With DFT (PBEsol), we obtain for a P_i center in cubic boron arsenide (in the lowest form on its migration path) (remark: not checked against measurements) a relaxation volume (charge -1, Fermi level at the valence band top) of 21.1 Å³ and a relaxation volume (charge -1, Fermi level at the conduction band bottom) of 22.2 Å³.
With scalar-relativistic MP2, we obtain for an isolated pair of neutral B and Te atoms (lowest electronic state found, head-on collision, by centre-of-mass energy) (remark: not checked against measurements) a distance of closest approach (at 1 eV) of 1.500 Å, a distance of closest approach (at 3 eV) of 1.445 Å, a distance of closest approach (at 10 eV) of 1.317 Å, a distance of closest approach (at 30 eV) of 1.123 Å, a distance of closest approach (at 100 eV) of 0.850 Å and a distance of closest approach (at 300 eV) of 0.622 Å.
Calculations on an O atom (bonded to 1 In, 2 Ga and 1 Zn; to 1 In and 2 Ga without the defect; 3.03 Å from the defect) at an O vacancy (charge 0; the missing O was bonded to 1 In and 2 Ga; nearest metals Ga at 1.4 Å, Ga at 1.5 Å, In at 2.3 Å, In at 3.3 Å and In at 3.7 Å) in amorphous InGaZnO4 (cooled at 270 K/ps) with r2SCAN meta-GGA (remark: such values missed their lab check; a learned potential made the glass; includes a lasting rearrangement of the glass) yield a quadrupole coupling C_Q of ¹⁷O of 3.14 MHz and a field-gradient asymmetry η of 0.87.
Calculations on a vacuum-separated Hf0.5Zr0.5O2 (101) slab containing 8 cation planes and constructed from the non-centrosymmetric orthorhombic structure (space group Pca2_1) (polar axis c, Hf and Zr in alternate planes, with 1 H2O taken up on each face and 1 × (H⁺ taken off on the positive face and H⁺ added on the negative face) per 37 Å² cell) with one-shot HSE06 on r2SCAN+rVV10 orbitals and geometries (remark: this method missed its lab check; sensitive to the arrangement of H; the k-mesh can miss a band edge) yield an ionisation energy (from the bulk band edge, polarization's positive face) of 7.04 eV and an ionisation energy (from the bulk band edge, polarization's negative face) of 7.33 eV.
With rev-vdW-DF2, we obtain for the CH3NH* → CH3N* + H* step on the Al-terminated γ-TiAl(110) slab (remark: this method missed its lab check) an activation barrier from the adsorbed reactant of 0.80 eV.
With HSE06 ΔSCF on r2SCAN+rVV10 geometries, we obtain for an Al atom (bonded to 2 C and Cl) of gaseous chlorodimethylaluminium (AlMe2Cl) (isolated molecule) (remark: its lab check passed, but lacked some of these elements) a core-level Al 2p3/2 binding-energy shift (relative to Al bonded to 3 Cl in gaseous AlCl3) of -2.20 eV.
Calculations on the (V_O + La_Hf) complex in monoclinic hafnia (space group P21/c, #14) (on the O site with 3 Hf neighbours at a mean 2.08 Å, net spin 0 μB at charge -1 and 1 μB at charge -2) with HISS + one-dimensional multiphonon theory with HSE06 coupling (remark: such values missed their lab check badly, and real capture can be far faster) yield a direct multiphonon capture cross-section at 300 K (electron capture at charge -1) of 1.4e-17 cm².
With r2SCAN meta-GGA, we obtain for an In atom (bonded to 5 O; 3.69 Å from the defect) at interstitial H (charge +1; as a hydroxyl; nearest metals Ga at 2.3 Å, Ga at 2.5 Å, Zn at 2.7 Å, Ga at 3.3 Å and In at 3.3 Å) in amorphous indium gallium zinc oxide with an atomic ratio of In:Ga:Zn = 2:1:2 (remark: not checked against measurements; a learned potential made the glass; includes a lasting rearrangement of the glass; without the cell's charged background, about 0.2 eV higher per unit of positive charge; with the core hole its sign may differ) an initial-state In 1s binding-energy shift (relative to its element's mean in the defect-free film) of -0.20 eV and an initial-state In 1s binding-energy shift (relative to the same atom without the defect) of 0.26 eV.
With DD-PBE0, we obtain for Cl on O's site in amorphous In-Ga-Zn oxide (In:Ga:Zn = 4:2:3) (at an O site originally bonded to Zn at 2.08 Å, In at 2.11 Å, In at 2.18 Å, In at 2.21 Å) (remark: a learned potential made the glass; not checked against measurements; one site in one model) a reaction energy of filling the O vacancy (negative if favourable) (from ½Cl2, charge 0 when empty and +1 when filled, Fermi level at the conduction band minimum) of -1.03 eV and a reaction energy of filling the O vacancy (negative if favourable) (from ½Cl2, charge +2 when empty and +1 when filled, Fermi level at the conduction band minimum) of -1.57 eV.
Calculations on [Ca(HO2)(OH)(H2O)5]⁰(aq) (distorted pentagonal bipyramidal, singlet, ligand bound by 1 OH, protonated at coordinated O; ligand, in any protonation state: peroxide) with B3LYP-D4/C-PCM with no outer waters yield a O-H bond length of the most positive H of 0.970 Å, a zero-point energy of 384.1 kJ/mol and a coordination number of Ca of 7.
With r2SCAN+rVV10, we obtain for the reaction C2H3O* → CH3* + CO* at a full inhibitor layer of acetic acid (bound by AcOH → C2H3O* + O* + ½ H2; 3.9 per nm²) on bare Mo(110) (1.54 nm² cell) a Bader charge of the reacting Mo atom at the transition state of 0.72 e.
With HSE06 on r2SCAN+rVV10 geometries, we obtain for Nb-doped 2H-MoSe2 (P63/mmc, 12.5% of Mo sites substituted, 2.0×10²¹ cm⁻³) (bulk layered crystal, periodic array of neutral dopants, at the undoped r2SCAN+rVV10 lattice, no spin-orbit coupling) (remark: not checked against measurements) a shift of the valence band edge on doping (aligned at the host's cores) of 0.256 eV, a spectral weight kept by the valence band edge of 90 %, a share of the valence band edge on Nb of 9.7 %, a spin splitting of the valence band edge (minority minus majority) of 0.162 eV, a shift of the conduction band edge on doping (aligned at the host's cores) of 0.097 eV and a spectral weight kept by the conduction band edge of 95 %.